Calculated properties

Q: What does rev-vdW-DF2 give for Ti₄Se₅S₃ (space group Pm)?
A: The calculated band gap is 0.00 eV.

Q: What does PBEsol+DMFT give for Rh₄Pt (space group R3̄m) (on the lattice of Rh4Ni)?
A: The calculated band gap is 0.00 eV.

Q: What does evGW0@PBEsol give for RbAuS₂O₈ (space group P1̄)?
A: The calculated band gap is 5.09 eV.

Task: estimate the r2SCAN result for Nb₃SbO₈F₄ (space group Pmm2).
Answer: calculated band gap 2.41 eV

Q: What does HSE06 give for Hf₄TeSe₃ (space group C2)?
A: The calculated band gap is 0.00 eV.

Task: estimate the r2SCAN result for Mn₆FeInO₂ (space group Fm3̄m).
Answer: calculated band gap 0.00 eV

Q: What does HSE06+D3(BJ) give for 1T-vanadium disulfide (at 4.5 GPa)?
A: The calculated band gap is 0.00 eV.

Task: estimate the mBEEF result for Ta₂Ni₁₂Si₇ (space group P3̄).
Answer: calculated band gap 0.00 eV

Task: estimate the HSE06 result for Tl₂MnF₄ (space group I4/mmm) (on the lattice of Cs2MnF4).
Answer: calculated band gap 3.09 eV

Task: estimate the DD-r²SCANH+SOC result for CsHAs₂MoO₉ (space group P2₁/c).
Answer: calculated band gap 6.68 eV

Task: estimate the LDA result for C₄H₉NO₂Se (space group P1̄) (on the lattice of C4H9NO2S).
Answer: calculated band gap 3.62 eV

Task: estimate the r2SCAN result for TaNbCN (space group C2/m).
Answer: calculated band gap 0.00 eV